With PBEsol ΔSCF, we obtain for Al4Gd3NO11Si (F222) (site: Gd5) a Stokes shift of Ce³⁺ of 0.35 eV.
With r2SCAN+U ΔSCF, we obtain for BaGd3O13Si3Y (P63) a Stokes shift of Ce³⁺ of 0.56 eV.
With PBEsol ΔSCF, we obtain for π-BO3Y a Stokes shift of Ce³⁺ of 0.14 eV.
With r2SCAN+U ΔSCF, we obtain for Gd2LuYSi2O10 (P-1) a Stokes shift of Ce³⁺ of 0.68 eV.
Calculations on AlCa2FO4Sr (I4/mcm) with PBEsol ΔSCF yield a Stokes shift of Ce³⁺ of 0.17 eV.